[DFT-LDA] SnPN3 (space group Amm2): ΔE_f = -0.36 eV per atom
[rev-vdW-DF2] H3TeCCl3 (space group P2_1/c), -2% uniaxial strain along [010]: calculated smallest direct gap = 2.949 eV
[SevenNet-0 (machine-learned potential)] InAgO (space group C2/m): average volume per atom = 20.0 A^3/atom
[PBEsol+SOC] L12 ScAl3: N(E) within ~0.2 eV of E_F = 0.316 states/eV per atom
[PET-OMAD-S (machine-learned potential)] zirconium tantalum molybdenum silicide (ZrTa2MoSi8) (space group C222): frequency of the lowest Γ-point optical mode (negative values denote imaginary frequencies) = 123.2 cm^-1
[PET-OMat-S+D3(BJ) (machine-learned potential)] ordered CdTe0.25Se0.5S0.25 (space group P-42m): bulk elastic modulus = 48 GPa
[GGA-PBEsol] sodium silver mercury telluride (NaAgHgTe2) (space group P-4m2) (remark: doubtful): G_H = 12.53 GPa, aggregate Young's modulus Y (VRH) = 33.94 GPa, C11 = 58.81 GPa, C12 = 24.20 GPa, C13 = 31.89 GPa, C33 = 56.59 GPa
[PBE+D3(BJ)] ReSSe (space group R3m) (remark: without LO-TO splitting): highest Γ-point phonon frequency = 360 cm^-1
[GGA-PBEsol] CdGeO3 (space group R-3c), +1% biaxial strain in the (0001) plane (remark: without LO-TO splitting): highest Γ-point phonon frequency = 700 cm^-1
[GGA-PBEsol] ordered Mg0.75Zn0.25O (space group C2/m), +4.5% shear strain between [100] and [010]: electron band mass = 0.31 m_e
[r²SCAN] anatase-type ZrO2, +2% biaxial strain in the (001) plane: frequency of the lowest Γ-point optical mode (negative values denote imaginary frequencies) = 140.1 cm^-1, mean electronic dielectric constant ε_∞ = 4.138, polarization-averaged long-wavelength refractive index = 2.034, birefringence (n_e − n_o) = -0.027; vs expt.: unstrained ZrO2 (baddeleyite, P21/c): size of the birefringence = 0.07 (greatest minus least index); unstrained ZrO2 (phase not stated): electronic permittivity = 4.8 (from refractive index squared), refractive index = 2.2 (at 633 nm)
[GGA-PBE] beta-ZrSi (space group Cmcm), -0.75% biaxial strain in the (010) plane: largest Zr–ligand distance in the first coordination shell = 2.920 Å, (010) out-of-plane strain = 0.302 %
[MACE-MPA-0 (machine-learned potential)] europium strontium titanium oxide (EuSrTi2O6) (space group I-42m), +2% biaxial strain in the (100) plane: energy difference ΔE with respect to the unstrained lattice = 10.04 meV per atom, average in-plane stress (tensile positive) = 6.395 GPa
[DFT-LDA] NiAl (space group R-3m), +1.6% biaxial strain in the (0001) plane: calculated band gap E_g = 0.00 eV; vs expt.: unstrained NiAl (CsCl structure, Pm-3m): band gap = 0 eV (metallic, no gap)
[GGA-PBEsol] intermetallic Fe2CoNi (space group Cmcm), on the lattice of Fe2CoPd: magnetic moment = 2.02 μ_B/atom
[GGA-PBEsol] strontium tin titanium oxide (SrSnTi2O6) (space group P4/mmm) (remark: doubtful): electron band mass = 0.59 m_e